DFT results

NiZrGeAs in P4/nmm, at 2 GPa
functional: DFT-LDA
theoretical electronic band gap: 0.00 eV

Ga$_{2}$Y$_{3}$Zn in I4/mmm, +1.5% biaxial strain in the (001) plane
functional: r²SCAN
theoretical electronic band gap: 0.00 eV

CH$_{4}$ in I$\bar{4}$3m, at 1 GPa
functional: HSE06+D3
theoretical electronic band gap: 9.70 eV

ZrSc2Pt3In3 in Amm2
functional: HSE12
theoretical electronic band gap: 0.00 eV

Cs$_{3}$NbO$_{8}$ in I$\bar{4}$2m, on the lattice of Rb3NbO8
functional: GW (G0W0 from HSE06)
theoretical electronic band gap: 6.09 eV

Mo$_{3}$Nb$_{3}$Ni$_{2}$ in P4mm
functional: HSE
theoretical electronic band gap: 0.00 eV

Al$_{2}$CoPt$_{2}$ in I4/mmm
functional: HSE
theoretical electronic band gap: 0.00 eV

Au3Cu in Pm-3m, +2% biaxial strain in the (110) plane
functional: r²SCAN
theoretical electronic band gap: 0.00 eV
experiment: unstrained Au3Cu (ordered L1_2, Pm-3m): band gap 0 eV (metallic, no gap)

C$_{3}$H$_{12}$GaN in R3m, at 4 GPa
functional: DD-r2SCANH
theoretical electronic band gap: 8.48 eV

Ba$_{2}$PdTe in R$\bar{3}$m
functional: r²SCAN
theoretical electronic band gap: 1.01 eV

Be3Hg3SeTe5 in P3m1, +2% uniaxial strain along [0001]
functional: MS-B86bl
theoretical electronic band gap: 0.00 eV

U3ReO12 in Im-3m
functional: GGA-PBEsol
remark: doubtful
theoretical electronic band gap: 0.00 eV

BiPt$_{16}$Sb in C2/m
functional: HSE
theoretical electronic band gap: 0.00 eV

SrBi2O6 in P-31m, at 2.5 GPa
functional: DD-RSH-CAM
theoretical electronic band gap: 4.10 eV
experiment: SrBi2O6 (PbSb2O6 type, P-31m) at ambient pressure: band gap 1.93 eV

Co$_{7}$Mo in P$\bar{6}$m2
functional: HSEsol
theoretical electronic band gap: 0.00 eV

AlGaN$_{4}$Y$_{2}$ in C2/m, on the lattice of Y2ScAlN4
functional: HSE
theoretical electronic band gap: 2.23 eV

Mo$_{2}$S$_{2}$Se$_{2}$Te$_{2}$W in P3m1, P3m1 order with 8% unlike pairs
functional: HSE
theoretical electronic band gap: 0.00 eV

AuBr3 in P21/c
functional: HLE17
theoretical electronic band gap: 0.56 eV

tetragonal CuO$_{2}$Sr
functional: mBEEF
theoretical electronic band gap: 0.00 eV
experiment: CuO2Sr (phase not stated): optical gap 1.8 eV

Mo2PtS6 in C2/m, at 6 GPa
functional: HISS
theoretical electronic band gap: 0.00 eV

O$_{3}$W in P6$_{3}$22
functional: r²SCAN
theoretical electronic band gap: 1.61 eV
experiment: O3W (P21/c): band gap 2.8 eV (n-type)

Hf2VS6 in R-3, at 1 GPa
functional: rMGGAC
theoretical electronic band gap: 0.00 eV

GaY$_{3}$Zn$_{2}$ in P$\bar{3}$m1
functional: AM05
theoretical electronic band gap: 0.00 eV

MAX-phase AlNTi$_{2}$, +1.6% uniaxial strain along [0001]
functional: GGA-PBEsol
theoretical electronic band gap: 0.00 eV
experiment: unstrained AlNTi2 (MAX phase, P63/mmc): band gap 0 eV (a metal, no gap)

Co$_{2}$Mn$_{2}$Y in I4/mmm, -1% biaxial strain in the (110) plane
functional: GGA-PBEsol
remark: doubtful
theoretical electronic band gap: 0.00 eV

GeO$_{6}$PbSe in P312
functional: HSE
theoretical electronic band gap: 3.37 eV

NiSbSn in R-3m
functional: r²SCAN
theoretical electronic band gap: 0.00 eV

Ba$_{2}$BiO$_{6}$Sb in R$\bar{3}$, +1% biaxial strain in the (0001) plane
functional: r²SCAN
theoretical electronic band gap: 2.30 eV

Mg2Sc2Au in I4/mmm
functional: sX-LDA
theoretical electronic band gap: 0.00 eV

CoHf$_{2}$Ir$_{2}$MoSi$_{3}$ in Amm2
functional: r2SCAN-L
theoretical electronic band gap: 0.00 eV

Ba3O in Cmme
functional: GGA-PBEsol
theoretical electronic band gap: 0.00 eV

CdHg7Te8 in R3m
functional: AM05
theoretical electronic band gap: 0.00 eV